- LiSbS2 [P3m1, no. 156]: r2SCAN+D3(BJ) hole effective mass mh* harmonically averaged over directions 0.166 mₑ
- B2NP [Pmm2], at 1 GPa: GFN1-xTB (tight binding) (remark: doubtful) hole effective mass mh* harmonically averaged over directions 0.500 mₑ
- W2CrTeO12 [Imm2]: GGA-PBEsol (remark: doubtful) hole effective mass mh* harmonically averaged over directions 2.433 mₑ
- HfTi3O8 [Immm], -0.75% uniaxial strain along [010]: GGA-PBE hole effective mass mh* harmonically averaged over directions 2.531 mₑ, strain energy Es 0.747 meV atom⁻¹, σ_uniaxial (tensile > 0) -2.772 GPa
- HfTiO4 [Pmmm], -0.75% uniaxial strain along [010]: rSCAN hole effective mass mh* harmonically averaged over directions 2.082 mₑ, strain energy Es 0.981 meV atom⁻¹, σ_uniaxial (tensile > 0) -3.327 GPa
- SnSiGeO6 [P1], -3% biaxial strain in the (001) plane: GGA-PBE (remark: doubtful) hole effective mass mh* harmonically averaged over directions 4.901 mₑ
- CdGe2Br6 [P-3m1, no. 164]: optB88-vdW hole effective mass mh* harmonically averaged over directions 1.651 mₑ
- CdMg4O5 [I-4m2], +1.6% biaxial strain in the (001) plane: r2SCAN+rVV10 (remark: doubtful) hole effective mass mh* harmonically averaged over directions 1.632 mₑ